Crystal, Symmetry, System, Theory, Remark, Result
MgLi2SiSe3S, "Cm, #8", -, HSE06, -, formation energy referenced to the I-42m phases of MgLi2SiS4 and MgLi2SiSe4 3.120 meV per atom
Zr2NbSb, "P4/mmm, #123", -, PBEsol, -, "elastic modulus C33 227.8 GPa; elastic modulus C44 64.16 GPa; Poisson's ratio (Hill) 0.287; speed of sound (longitudinal, polycrystalline) 5.180 km/s; speed of sound (shear waves, polycrystal) 2.831 km/s; Debye temperature from elastic wave velocities 343.9 K"
CdHg2Te3, "F222, #22", "(110) surface, 6.0 Å film", HSE06, -, electron affinity 4.09 eV
Ta2Nb4C3N3, "P-3m1, #164", "point defect O_N (next to 6 Ta), 1 in 12", r2SCAN, -, ΔE_sub -1.24 eV
Cu3IrIn8, Pm-3m, -, PET-MAD-S 1.6 (machine-learned potential), -, enthalpy of formation -0.15 eV per atom
Pt2AuZn6, C2/m, "(001) surface, 15.7 Å film", r2SCAN+SOC, -, density of states within about 0.2 eV of the Fermi energy 0.224 states/eV per atom
Ca2MnSnSe4, "P2/m, #10", "point defect V_Se× (next to 3 Ca, 2 Mn and 1 Sn), 32-atom cell", PBEsol+DMFT, -, maximum dynamically screened moment of a d shell in the paramagnetic state 4.880 Bohr magnetons; largest unscreened (instantaneous) d-shell local moment 4.893 Bohr magnetons
HfPtPdCu, "I-4m2, #119", "(100) surface, 5.9 Å film", HSE06, doubtful: it includes the strain energy of another functional's geometry, surface energy 2.13 J/m²